Within harmonic transition-state theory on optB88-vdW//rev-vdW-DF2, the reaction Rh(C2H4)2(acac)* → Rh(C2H4)(acac)* + C2H4* on Rh(111) precovered with 10.2 O per nm² (1.57 nm² cell, acac: acetylacetonate) (remark: the same calculation in rev-vdW-DF2 missed its lab check on clean surfaces' barriers; any barrier to entering the layer is left out; may be too fast, as any rise to the separated fragments isn't counted) is found to have a log10 of the reactive sticking coefficient at 300 °C, neglecting site blocking by the layer of 0.0.
Within DD-r2SCAN, a copper-for-titanium substitution (Cu_Ti) in anatase TiO2 (total magnetic moment 4 μB for q = +1 and 3 μB for q = 0) (remark: the same atoms are lower as another defect; such values missed their lab check) is found to have an accepting-mode phonon energy ħΩ for charge state +1, along the +1/0 configuration coordinate of 36 meV, a relaxation energy in charge state 0, from the equilibrium geometry of charge state +1 of 1.14 eV, a Huang–Rhys factor in charge state 0, starting from the geometry of charge state +1 of 26, an accepting-mode phonon energy ħΩ for charge state 0, along the +1/0 configuration coordinate of 38 meV and a FWHM at 0 K of the luminescence from electron capture by a centre of charge +1 of 0.52 eV.
CH3CH(CH3)NCCH2 adsorbed on Al/Cu-terminated η2-CuAl (001) (b < c < a axis convention) was studied in detailed balance with unit sticking on RPBE//rev-vdW-DF2 (remark: the same calculation in rev-vdW-DF2 missed its lab check on binding energies), where its desorption rate constant at 200 °C, log10(k/s⁻¹) equals 3.9, its desorption rate constant at 300 °C, log10(k/s⁻¹) equals 6.6 and its desorption rate constant at 400 °C, log10(k/s⁻¹) equals 8.5.
Within PBEsol + Landauer transport, Ti at the Σ9 (114)[1-10] symmetric tilt grain boundary in fcc Ir (on Ir sites, solute coverage 0.8 atoms/nm²) (remark: the same calculation in r2SCAN missed its lab check on pure metals' clean boundaries; a lower structure may exist; may not be converged) is found to have an excess specific resistance relative to the clean boundary of 0.032 fΩ m², an area-normalized resistance of 0.575 fΩ m², a R̄ of 54.2 % and a G/A (Landauer) of 0.9430 ×10¹⁵ S/m².